Computed values

| Formula | System | Theory | Intrinsic atomic orbital charge on Au [e] | Intrinsic atomic orbital charge on the oxalate ligand [e] | Intrinsic atomic orbital charge on the hydroxide ligand [e] | Intrinsic atomic orbital charge on the most positive H [e] |
|---|---|---|---|---|---|---|
| [Au(C2O4)(OH)]2− in water | linear, singlet, ligand bound by 1 carboxyl O; ligand, in any protonation state: oxalate | ωB97M-V/SMD//B3LYP-D4 with no outer waters | 0.46 | -1.76 | -0.70 | 0.379 |